DFT results

According to rev-vdW-DF2//r2SCAN+rVV10, the reaction Ge-H* + SiMe3(NMe2) → Ge-NMe2* + SiHMe3 (ligand's swap with surface hydrogen) on H-passivated Ge(100)-(2×1), each dimer atom bonded to one H (1.28 nm² cell) (remark: not checked against measurements) has an energy of adsorption before reaction, with negative values for bound states of -0.42 eV, an E(separated products) − E(separated reactants) of 0.31 eV, an E(adsorbed products) − E(separated reactants), before desorption of 0.05 eV and a product desorption energy of 0.26 eV. According to HSE, carbon substituting for oxygen in zircon-type HfSiO₄ (remark: the host's gap may be too narrow) has a (+4/0) charge transition level above the VBM of 2.80 eV, a (+4/0) charge transition level below the CBM of 4.42 eV, a (0/−1) charge transition level above the VBM of 3.58 eV, a (0/−1) charge transition level below the CBM of 3.63 eV, a (−1/−2) charge transition level above the VBM of 4.70 eV and a (−1/−2) charge transition level below the CBM of 2.51 eV. According to r²SCAN, interstitial hydrogen in amorphous gallium zinc oxide (Ga:Zn = 2:1) (charge +1, as a hydroxyl whose O is bonded to Ga at 1.90 Å, Ga at 1.93 Å, with the next O 1.66 Å from H) (remark: a learned potential made the glass; this method's wavenumbers just missed their lab check) has an ω(O-H), harmonic stretch of 3017 1/cm, a d(O–H) of 1.000 Å and a net Bader charge of H of 0.63 e. According to LDA, wurtzite Al₀.₈₃Sc₀.₁₇N containing 12.5 at.% gadolinium relative to total cations (stress-free, one quasi-random Al34Sc8Gd6N48 cell, uniform polarization reversal through the layered hexagonal structure) has a spontaneous polarisation along c, taken as half the switched charge of 111.5 μC cm⁻². At the unimolecular rate theory on CCSD(T)//PBE0-D3(BJ) level, gaseous CH2CHCCH (10 Pa in 100 Pa of N2) (remark: the same calculation in ωB97M-V missed its lab check on main-group rates; faster routes may be missing) shows a log10 of the upper-bound overall first-order rate of one-step unimolecular decomposition in s⁻¹ at 100 °C of -42.2, a log10 of the upper-bound overall first-order rate of one-step unimolecular decomposition in s⁻¹ at 200 °C of -29.6, a log10 of the upper-bound overall first-order rate of one-step unimolecular decomposition in s⁻¹ at 300 °C of -21.5 and a log10 of the upper-bound overall first-order rate of one-step unimolecular decomposition in s⁻¹ at 400 °C of -15.7. According to GGA-PBEsol, ZrO₂ (Pca2₁) doped with Si at 6.25% of the cation sublattice ((001) film at -3% biaxial strain, one quasi-random Zr30Si2O64 cell, single domain, axis 1 the long one and 3 along the polarization as counted from fluorite) (remark: not checked against measurements; functionals disagree widely) has a piezoelectric charge constant d33,f of a clamped film, perpendicular to the film plane of 0.25 pm/V. At the scalar-relativistic PBE0 level, an isolated pair of neutral La and Bi atoms (lowest electronic state found, relative to the separate atoms) (remark: not checked against measurements; lacks spin-orbit coupling, which matters here) shows an interatomic potential energy U(r) at r = 2 Å of 7.739 eV, an interatomic potential energy U(r) at r = 2.2 Å of 1.901 eV, an interatomic potential energy U(r) at r = 2.4 Å of -1.090 eV and an interatomic potential energy U(r) at r = 2.6 Å of -2.330 eV. According to r2SCAN+rVV10, an isolated Mo atom on Cu(111) precovered with 1/4 monolayer of N (remark: this method missed its lab check on metal adatoms; the adatom is metastable, as it's lower once it enters or rearranges the surface; the added element's arrangement is assumed) has an adatom binding energy relative to the free atom (negative = bound) of -8.201 eV. At the r²SCAN level, cleavage through a sheet of interstitial O in the (0001) plane of Ru (P63/mmc) (3.95 O per nm² or 1 per 4 primitive cells of the plane, neutral cell, cut between atomic planes 2.13 Å apart) (remark: not checked against measurements) shows an E_seg per O atom (bulk → relaxed cleavage surface, negative values weaken cohesion) of -4.06 eV, a relative change in relaxed cleavage energy compared with the pristine crystal of -44.7 % and an ideal work of separation to form two relaxed surfaces of 3.17 J/m^2. At the r²SCAN level, an interstitial O₂ molecule in a-InZnO with In:Zn = 2:1 (at a site beside a void where it rests at charge 0 as a triplet O2 molecule, with O bonded to no metal, and O bonded to In at 2.56 Å, Fermi level at the conduction band minimum, against O2 gas) (remark: a learned potential made the glass; not checked against measurements, and a related check on crystals missed; without dispersion; one site in one model) shows an E_f (q = 0) of 0.90 eV and an E_f (q = -2) of 0.68 eV. At the CCSD(T)//ωB97X-D3(BJ) level, the dissociation of CuCl₂ into CuCl and Cl in the gas phase (remark: not checked against measurements) shows a ΔE_diss(0 K) of 2.48 eV. According to scalar-relativistic ωB97M-V, a free pair of neutral rubidium and lead atoms (lowest electronic state found, spin-unrestricted) (remark: unlike r2SCAN's) has a N↑ − N↓ at 0.6 Å separation of 3 and a N↑ − N↓ at 2.4 Å separation of 1.